With DFT-r2SCAN, we obtain for Sc₃Si (P4₂/n) (remark: the magnetic order is undecided) a net spin moment of 0.3 μB/atom. With HSEsol, we obtain for Mg₂ZnO₃ (P3̄m1) a net spin moment of 0.0 μB/atom. Calculations on MnAl7Ru8O32 (P-1) with DFT-HSE06 (remark: the magnetic order is undecided) yield a net spin moment of 0.1 μB/atom. Calculations on ZnTa₂N₄ (Fd3̄m) with DFT-r2SCAN yield a net spin moment of 0.0 μB/atom. With DFT-r2SCAN, we obtain for Sc₃SbSe₂ (C2/c) a net spin moment of 0.0 μB/atom. With DFT-r2SCAN, we obtain for Fe13Ga3 (Pm-3m) a net spin moment of 2.1 μB/atom. With DFT-HSE06, we obtain for SrMg5P4 (P-3m1) a net spin moment of 0.0 μB/atom. Calculations on ThW₂Si₂C (P4/mmm) with r²SCAN+rVV10 yield a net spin moment of 0.0 μB/atom. With DFT-r2SCAN, we obtain for Ca₃GaO (Pm3̄m) a net spin moment of 0.0 μB/atom. With DFT-r2SCAN, we obtain for Ba₃Ag₄Au₄ (Immm) a net spin moment of 0.0 μB/atom. Calculations on cubic perovskite cesium cadmium fluoride with DFT-r2SCAN yield a net spin moment of 0.0 μB/atom. With r²SCAN+rVV10, we obtain for KPb₃Te₄ (Cmmm) a net spin moment of 0.0 μB/atom.